tetragonal Ca2 Pt3 Si4 Ta1 in P-4m2, No. 115, neutral tantalum vacancy (V_Ta), supercell of 40 atoms | DFT (r2SCAN) | density of states within about 0.4 eV of the Fermi level: 0.408 states/eV per atom
Nb6CuPb in Pm-3 | DFT-PBEsol | density of states within about 0.4 eV of the Fermi level: 1.247 states/eV per atom | energy of mixing from Nb3Cu and Nb3Pb in the Pm-3n structure: 62.51 meV/atom
trigonal Pd1 Sc1 Si1 in P31m, No. 157, yttrium on the scandium site (Y_Sc), 1/9 substitution | DFT (r2SCAN) | density of states within about 0.4 eV of the Fermi level: 0.492 states/eV per atom
cubic Ni4 Pd1 V1 in F-43m, No. 216 | DFT-PBEsol | density of states within about 0.4 eV of the Fermi level: 1.022 states/eV per atom